Simulation summary

Task: estimate the HSE06 ΔSCF on r²SCAN geometries result for a Zn atom (neighbours O at 1.91, 1.96, 1.99 and 2.03 Å; nearest metal Zn at 3.05 Å) in amorphous InGaZnO4 (cooled at 270 K/ps) (defect-free, quenched sample 6) (remark: not checked against measurements; a learned potential made the glass).
Answer: Zn 2p core-level binding energy shift relative to the Zn average in the defect-free film -0.53 eV